Computed values

Task: estimate the ωB97M-V/SMD//B3LYP-D4 result for Si–N acid hydrolysis with H₃O⁺(aq) at Si(NH₂)₂-NH in cyclo-Si(NH₂)₂NH(SiH₂NH)₃ (Si3N4 cluster model) (explicit solvation by 3 further H2O, 1 mol dm⁻³ etchant, by an associative mechanism) (remark: this method missed its lab check; the change with temperature is unreliable; probably overstates the barrier, as another protonated group would leave first; ωB97M-V's Si-N barriers are far below those from measured etch rates).
Answer: largest free energy barrier at 80 °C measured from the reactants or any preceding on- or off-pathway minimum 70.3 kJ mol⁻¹, decadic logarithm of the Eyring–Polanyi rate per bond in s⁻¹ at 80 °C with etchant at 1 mol dm⁻³ 2.5, largest free energy barrier at 160 °C measured from the reactants or any preceding on- or off-pathway minimum 71.6 kJ mol⁻¹ and decadic logarithm of the Eyring–Polanyi rate per bond in s⁻¹ at 160 °C with etchant at 1 mol dm⁻³ 4.3

Q: What does ωB97M-V/SMD//B3LYP-D4 give for the Si–N bond-breaking step in the wet etching of SiCN (modeled by the Si(CH₃)(NH₂)₂-NHSiH₃ cluster) by aqueous HO₂⁻ with retention of the etchant's O–O bond (explicit solvation by 3 further H2O, 1 mol dm⁻³ etchant, by an associative mechanism) (remark: this method missed its lab check; the change with temperature is unreliable; ωB97M-V's Si-N barriers are far below those from measured etch rates)?
A: The ΔG‡ at 80 °C (maximum rise in G from the reactants or any prior minimum) is 78.3 kJ mol⁻¹ and the decadic logarithm of the Eyring–Polanyi rate per bond in s⁻¹ at 80 °C with etchant at 1 mol dm⁻³ is 1.3.

Q: What does ωB97M-V/SMD//B3LYP-D4 give for the aqueous In(OH)₂(H₂O)-PH₂ + OH⁻ reaction (In–P cleavage, InP cluster model) (hydrolysis reaction, 4 additional explicit waters, etchant concentration 1 mol/L) (remark: this method missed its lab check; the change with temperature is unreliable; the metal has fewer neighbors than in many solids, so may react far more easily than its film; the metal may hold too few waters; ωB97M-V's barriers on metals are below measured ones)?
A: The ΔG‡ at 80 °C (maximum rise in G from the reactants or any prior minimum) is 99.4 kJ mol⁻¹ and the decadic logarithm of the Eyring–Polanyi rate per bond in s⁻¹ at 80 °C with etchant at 1 mol dm⁻³ is -1.8.

Task: estimate the ωB97M-V/SMD//B3LYP-D4 result for the aqueous cleavage of the Si-C bond of SiF3-CH=CH2 (a cluster model of a low-k film, as made or after a plasma) by F⁻ (3 further explicit waters, etchant at 1 mol/L, associative path) (remark: this method missed its lab check; the change with temperature is unreliable).
Answer: ΔG‡ at 80 °C (maximum rise in G from the reactants or any prior minimum) 114.7 kJ mol⁻¹ and decadic logarithm of the Eyring–Polanyi rate per bond in s⁻¹ at 80 °C with etchant at 1 mol dm⁻³ -4.1

Q: What does ωB97M-V/SMD//B3LYP-D4 give for the aqueous InCl₂(H₂O)-NHIn(OH)₂(H₂O) + OH⁻ reaction (In–N cleavage, InN cluster model) (hydrolysis reaction, 3 additional explicit waters, etchant concentration 1 mol/L) (remark: this method missed its lab check; the change with temperature is unreliable; the metal has fewer neighbors than in many solids, so may react far more easily than its film; the metal may hold too few waters; ωB97M-V's barriers on metals are below measured ones; forms with a further bridge, which can be much lower, were left out)?
A: The ΔG‡ at 80 °C (maximum rise in G from the reactants or any prior minimum) is 58.8 kJ mol⁻¹ and the decadic logarithm of the Eyring–Polanyi rate per bond in s⁻¹ at 80 °C with etchant at 1 mol dm⁻³ is 4.2.

Q: What does ωB97M-V/SMD//B3LYP-D4 give for Si–O bond cleavage in the silicon oxynitride cluster model Si(OH)₃-OSi(NH₂)₃ by OH⁻ in aqueous solution (explicit solvation by 3 further H2O, 1 mol dm⁻³ etchant, by an associative mechanism) (remark: this method missed its lab check; the change with temperature is unreliable)?
A: The ΔG‡ at 80 °C (maximum rise in G from the reactants or any prior minimum) is 58.3 kJ mol⁻¹ and the decadic logarithm of the Eyring–Polanyi rate per bond in s⁻¹ at 80 °C with etchant at 1 mol dm⁻³ is 4.2.

Task: estimate the ωB97M-V/SMD//B3LYP-D4 result for the aqueous cleavage of the Si-O bond of Si(OH)3-OH by F⁻ (2 further explicit waters, etchant at 1 mol/L, associative path) (remark: this method missed its lab check; the change with temperature is unreliable).
Answer: ΔG‡ at 80 °C (maximum rise in G from the reactants or any prior minimum) 73.0 kJ mol⁻¹ and decadic logarithm of the Eyring–Polanyi rate per bond in s⁻¹ at 80 °C with etchant at 1 mol dm⁻³ 2.1

Task: estimate the ωB97M-V/SMD//B3LYP-D4 result for the aqueous SiH₂(GeH₃)-GeH₃ + HF₂⁻ reaction (Si–Ge cleavage, SiGe cluster model) (explicit solvation by 4 further H2O, 1 mol dm⁻³ etchant, by an associative mechanism) (remark: this method missed its lab check; the change with temperature is unreliable; ωB97M-V's barriers for Ge and SiGe are far above those from measured etch rates).
Answer: ΔG‡ at 80 °C (maximum rise in G from the reactants or any prior minimum) 90.1 kJ mol⁻¹ and decadic logarithm of the Eyring–Polanyi rate per bond in s⁻¹ at 80 °C with etchant at 1 mol dm⁻³ -0.5

Task: estimate the ωB97M-V/SMD//B3LYP-D4 result for Hf-O bond breaking in the cluster Hf(OH)₃-OZr(OH)₃, modelling doped or mixed HfO₂, by HF together with H₃O⁺ in aqueous solution (route starting with metal binding of the new group, in 1 M pre-associated etchant with 3 extra explicit solvent waters) (remark: this method missed its lab check; the change with temperature is unreliable; the metal has fewer neighbors than in many solids, so may react far more easily than its film; the metal may hold too few waters; ωB97M-V's barriers on metals are below measured ones; forms with a further bridge, which can be much lower, were left out).
Answer: ΔG‡ at 80 °C (maximum rise in G from the reactants or any prior minimum) 56.5 kJ mol⁻¹ and common logarithm of the transition-state theory (TST) rate per bond per second with 1 molar pre-associated etchant at 80 °C 4.5

Task: estimate the ωB97M-V/SMD//B3LYP-D4 result for the aqueous cleavage of the Si-C bond of Si(OH)2-CH2 in the ring Si(OH)2CH2(SiH2CH2) (a cluster model of SiC or SiCO) by HF (explicit solvation by 3 further H2O, 1 mol dm⁻³ etchant, by an associative mechanism) (remark: this method missed its lab check; the change with temperature is unreliable).
Answer: ΔG‡ at 80 °C (maximum rise in G from the reactants or any prior minimum) 107.0 kJ mol⁻¹ and decadic logarithm of the Eyring–Polanyi rate per bond in s⁻¹ at 80 °C with etchant at 1 mol dm⁻³ -3.0

Q: What does ωB97M-V/SMD//B3LYP-D4 give for the cleavage by HF₂⁻ with NH₄⁺ of the Si–O bond of Si(NH₂)(OH)₂–OSiH₃, a silicon oxynitride cluster, in aqueous medium (1 M pre-complexed etchant, +3 explicit H2O, associative route) (remark: this method missed its lab check; the change with temperature is unreliable; probably overstates the barrier, as another protonated group would leave first; a lower path may exist)?
A: The ΔG‡ at 80 °C (maximum rise in G from the reactants or any prior minimum) is 57.5 kJ mol⁻¹ and the common logarithm of the transition-state theory (TST) rate per bond per second with 1 molar pre-associated etchant at 80 °C is 4.4.

Q: What does ωB97M-V/SMD//B3LYP-D4 give for Si-H bond cleavage in Si(SiH₃)₃-H (Si cluster model) by aqueous F⁻ (etchant 1 mol dm⁻³, 1 additional explicit solvent water, associative mechanism) (remark: this method missed its lab check; the change with temperature is unreliable; with so few waters the barrier may be far off)?
A: The ΔG‡ at 80 °C (maximum rise in G from the reactants or any prior minimum) is 78.1 kJ mol⁻¹ and the decadic logarithm of the Eyring–Polanyi rate per bond in s⁻¹ at 80 °C with etchant at 1 mol dm⁻³ is 1.3.

Q: What does ωB97M-V/SMD//B3LYP-D4 give for H₃PO₄-promoted cleavage of the Si-O bond of SiF₃-OPO(OH)₂ by water in aqueous solution (cluster model of phosphosilicate glass) (explicit solvation by 3 further H2O, 1 mol dm⁻³ etchant, by an associative mechanism) (remark: this method missed its lab check; the change with temperature is unreliable)?
A: The largest free energy barrier at 80 °C measured from the reactants or any preceding on- or off-pathway minimum is 44.9 kJ mol⁻¹, the decadic logarithm of the Eyring–Polanyi rate per bond in s⁻¹ at 80 °C with etchant at 1 mol dm⁻³ is 6.2, the largest free energy barrier at 160 °C measured from the reactants or any preceding on- or off-pathway minimum is 47.0 kJ mol⁻¹ and the decadic logarithm of the Eyring–Polanyi rate per bond in s⁻¹ at 160 °C with etchant at 1 mol dm⁻³ is 7.3.

Q: What does ωB97M-V/SMD//B3LYP-D4 give for the aqueous cleavage of the Si-Cl bond of Si(SiH3)3-Cl (a cluster model of silicon after a halogen's etch) by HF (3 further explicit waters, etchant at 1 mol/L, associative path) (remark: this method missed its lab check; the change with temperature is unreliable; a lower path may exist)?
A: The ΔG‡ at 80 °C (maximum rise in G from the reactants or any prior minimum) is 35.4 kJ mol⁻¹ and the decadic logarithm of the Eyring–Polanyi rate per bond in s⁻¹ at 80 °C with etchant at 1 mol dm⁻³ is 7.6.

Q: What does ωB97M-V/SMD//B3LYP-D4 give for the aqueous cleavage of the Si-O bond of SiH2(GeH3)-OH (a cluster model of SiGe) by HF (3 further explicit waters, etchant at 1 mol/L, associative path) (remark: this method missed its lab check; the change with temperature is unreliable)?
A: The ΔG‡ at 80 °C (maximum rise in G from the reactants or any prior minimum) is 68.0 kJ mol⁻¹ and the decadic logarithm of the Eyring–Polanyi rate per bond in s⁻¹ at 80 °C with etchant at 1 mol dm⁻³ is 2.8.

Q: What does ωB97M-V/SMD//B3LYP-D4 give for the cleavage of the Si–O bond in the Al silicate model cluster SiF₃-OAl(OH)₂(H₂O) by aqueous OH⁻ (explicit solvation by 3 further H2O, 1 mol dm⁻³ etchant, by an associative mechanism) (remark: this method missed its lab check; the change with temperature is unreliable; rough, as its top isn't a saddle; the metal has fewer neighbors than in many solids, so may react far more easily than its film; the metal may hold too few waters; forms with a further bridge, which can be much lower, were left out)?
A: The ΔG‡ at 80 °C (maximum rise in G from the reactants or any prior minimum) is 35.4 kJ mol⁻¹ and the decadic logarithm of the Eyring–Polanyi rate per bond in s⁻¹ at 80 °C with etchant at 1 mol dm⁻³ is 7.6.